Computed values

Calculations on Ca2WInO6 (calcium tungsten indium oxide) in Fm-3m (at 2 GPa) with r²SCAN yield a mean atomic volume of 13.0 Å³ per atom.

Calculations on intermetallic UV2 in Fd-3m (+1.5% [001] uniaxial strain) with HISS yield a theoretical E_gap of 0.00 eV.

With LDA, we obtain for Pd2AgGe (palladium silver germanide) in P4/mmm (lattice parameters set to Pd2AgSn values) a density of states N(E) averaged over approximately EF ± 0.2 eV of 0.702 states/eV per atom and an average vF of 4.125 10⁵ m/s.

With HSE06, we obtain for intermetallic V7Ag in I4/mmm (remark: doubtful: the average over energy may be far from the value at the Fermi level itself, and can even change the other way) a density of states N(E) averaged over approximately EF ± 0.2 eV of 0.705 states/eV per atom.